DFT results

| Compound | Space group | System | Theory | Remark | Net magnetic moment [μB per atom] |
|---|---|---|---|---|---|
| Ir-Co compound IrCo | R-3m | - | PBE | - | 0.84 |
| NiIn2F8 | P21/c | - | r²SCAN | - | 0.18 |
| MnGeO3 | R3c | - | PBE | - | 0.00 |
| strontium titanium molybdenum oxide (Sr2TiMoO6) | I4/m | -4.5% axial strain in the [100] direction | PBE | - | 0.00 |
| lithium vanadium oxide (Li8VO6) | R-3 | at 2.5 GPa | LDA | - | 0.07 |
| IrMn | P4/mmm | -3% uniaxial strain along [110] | LDA | doubtful | 0.33 |
| vanadium oxide (VO2) | Pnma | - | r²SCAN | - | 0.33 |
| MnBi2S4 | - | sheet | RPBE | - | 0.71 |
| Mn-Fe-Co-Ni compound MnFeCo4Ni2 | P3m1 | (0001)-plane biaxial strain: +2% | PBEsol | - | 1.09 |
| Fe-Co-Pd compound FeCo2Pd | P4mm | - | PBE | - | 1.63 |
| cobalt platinum ruthenium silicide (CoPt2RuSi4) | Pm | at 6 GPa | PBEsol | - | 0.00 |
| rubidium cobalt oxide (Rb2Co6O7) | Pnnm | - | r²SCAN | - | 0.00 |